DFT results

Crystal & Symmetry & System & experiment & Method & Result \\
\hline
HfTiWAu & P4/nmm & - & - & DFT-r2SCAN & calculated density 14.29 g/cc; cohesive energy E$_{c}$ 5.88 eV atom⁻¹; electronic DOS g(E$_{F}$) 0.732 per eV per atom \\
Pd$_{3}$Au$_{5}$ & P$\bar{6}$m2 & - & - & DFT-r2SCAN & calculated density 16.36 g/cc; E$_{compound}$ − E$_{competing}$ phases 41 meV atom⁻¹; cohesive energy E$_{c}$ 3.74 eV atom⁻¹; electronic DOS g(E$_{F}$) 0.40 per eV per atom \\
Sc2SiAs & Cmcm & no spin & - & DFT-r2SCAN & calculated density 4.12 g/cc; cohesive energy E$_{c}$ 5.09 eV atom⁻¹; electronic DOS g(E$_{F}$) 0.302 per eV per atom \\
Ti$_{5}$W$_{3}$In$_{2}$ & P6$_{3}$/mmc & - & - & DFT-r2SCAN & calculated density 9.28 g/cc; E$_{compound}$ − E$_{competing}$ phases 209 meV atom⁻¹; cohesive energy E$_{c}$ 5.19 eV atom⁻¹; electronic DOS g(E$_{F}$) 0.88 per eV per atom \\
β-MnSe & - & - & MnSe (cubic, Fm-3m): density 5.45 g/cm³ (298 K); MnSe (α, Fm-3m): cohesive energy 697.5 kJ/mol (298 K, mass spectrometry) & DFT-r2SCAN & calculated density 4.46 g/cc; E$_{compound}$ − E$_{competing}$ phases -204 meV atom⁻¹; cohesive energy E$_{c}$ 3.82 eV atom⁻¹ \\
MgCO$_{3}$·5H$_{2}$O & P1 & - & - & r²SCAN+rVV10 & calculated density 1.76 g/cc; E$_{compound}$ − E$_{competing}$ phases 23 meV atom⁻¹; cohesive energy E$_{c}$ 4.13 eV atom⁻¹ \\
ZrAs$_{2}$O$_{5}$ & C2/c & - & - & r²SCAN+rVV10 & calculated density 4.68 g/cc; E$_{compound}$ − E$_{competing}$ phases 44 meV atom⁻¹; cohesive energy E$_{c}$ 5.49 eV atom⁻¹ \\
Bi$_{2}$PoTeSe & R$\bar{3}$m & - & - & r²SCAN+rVV10 & calculated density 8.25 g/cc; E$_{compound}$ − E$_{competing}$ phases -2 meV atom⁻¹; cohesive energy E$_{c}$ 2.86 eV atom⁻¹ \\
Pd$_{2}$SnRuTe$_{6}$ & Pm & - & - & r²SCAN+rVV10 & calculated density 8.09 g/cc; E$_{compound}$ − E$_{competing}$ phases 25 meV atom⁻¹; cohesive energy E$_{c}$ 3.76 eV atom⁻¹; electronic DOS g(E$_{F}$) 0.32 per eV per atom \\
Sr$_{2}$Y$_{2}$CP$_{2}$ & P4/nmm & - & - & DFT-r2SCAN & calculated density 3.53 g/cc; E$_{compound}$ − E$_{competing}$ phases 29 meV atom⁻¹; cohesive energy E$_{c}$ 4.85 eV atom⁻¹; electronic DOS g(E$_{F}$) 0.24 per eV per atom \\
SrMn$_{2}$Ge & Cmcm & - & - & DFT-r2SCAN & calculated density 5.10 g/cc; E$_{compound}$ − E$_{competing}$ phases 83 meV atom⁻¹; cohesive energy E$_{c}$ 3.38 eV atom⁻¹; electronic DOS g(E$_{F}$) 0.42 per eV per atom \\
Al$_{2}$Sn$_{2}$O$_{5}$ & P2/c & - & - & DFT-r2SCAN & calculated density 5.02 g/cc; E$_{compound}$ − E$_{competing}$ phases 47 meV atom⁻¹; cohesive energy E$_{c}$ 5.52 eV atom⁻¹ \\
Ca3ZnCoO6 & Cmcm & - & - & r²SCAN+U & calculated density 4.24 g/cc; E$_{compound}$ − E$_{competing}$ phases 99 meV atom⁻¹ \\
VPt$_{2}$Sb$_{3}$ & Pm & - & - & r²SCAN+rVV10 & calculated density 10.58 g/cc; cohesive energy E$_{c}$ 4.74 eV atom⁻¹; electronic DOS g(E$_{F}$) 0.338 per eV per atom \\
PdPt2Au & R-3m & - & - & DFT-r2SCAN & calculated density 18.31 g/cc; E$_{compound}$ − E$_{competing}$ phases 36 meV atom⁻¹; cohesive energy E$_{c}$ 4.74 eV atom⁻¹; electronic DOS g(E$_{F}$) 1.21 per eV per atom \\
CuAlTeSe & Cc & - & - & DFT-r2SCAN & calculated density 5.06 g/cc; E$_{compound}$ − E$_{competing}$ phases 16 meV atom⁻¹; cohesive energy E$_{c}$ 3.64 eV atom⁻¹ \\
Mn$_{3}$Fe$_{2}$Al$_{3}$ & P6$_{3}$/mcm & - & - & DFT-r2SCAN & calculated density 5.44 g/cc; E$_{compound}$ − E$_{competing}$ phases 65 meV atom⁻¹; cohesive energy E$_{c}$ 3.92 eV atom⁻¹; electronic DOS g(E$_{F}$) 0.41 per eV per atom \\
CuSc$_{2}$Te$_{2}$F$_{4}$ & Pmm2 & - & - & r²SCAN+rVV10 & calculated density 4.37 g/cc; E$_{compound}$ − E$_{competing}$ phases 63 meV atom⁻¹; cohesive energy E$_{c}$ 5.10 eV atom⁻¹; electronic DOS g(E$_{F}$) 0.18 per eV per atom \\
ScPt$_{4}$Al & P4/mmm & - & - & DFT-r2SCAN & calculated density 15.43 g/cc; E$_{compound}$ − E$_{competing}$ phases -6 meV atom⁻¹; electronic DOS g(E$_{F}$) 0.18 per eV per atom \\
BPTeSe$_{3}$ & P1 & - & - & r²SCAN+rVV10 & calculated density 4.06 g/cc; E$_{compound}$ − E$_{competing}$ phases 187 meV atom⁻¹; cohesive energy E$_{c}$ 3.39 eV atom⁻¹ \\
Ni$_{2}$P$_{2}$O$_{6}$·10H$_{2}$O & Cm & - & - & r²SCAN+rVV10 & calculated density 2.41 g/cc; E$_{compound}$ − E$_{competing}$ phases 60 meV atom⁻¹; cohesive energy E$_{c}$ 3.98 eV atom⁻¹ \\
SiB$_{2}$O$_{5}$ & C222$_{1}$ & spin-restricted & - & r²SCAN+rVV10 & calculated density 2.36 g/cc; cohesive energy E$_{c}$ 6.67 eV atom⁻¹ \\
Cu$_{3}$AsP & P4$_{2}$/nmc & - & - & r²SCAN+rVV10 & calculated density 6.27 g/cc; E$_{compound}$ − E$_{competing}$ phases 110 meV atom⁻¹; cohesive energy E$_{c}$ 3.76 eV atom⁻¹; electronic DOS g(E$_{F}$) 0.50 per eV per atom \\
Cd$_{9}$Br$_{16}$ & R$\bar{3}$ & - & - & r²SCAN+rVV10 & calculated density 5.50 g/cc; E$_{compound}$ − E$_{competing}$ phases 133 meV atom⁻¹; cohesive energy E$_{c}$ 2.30 eV atom⁻¹ \\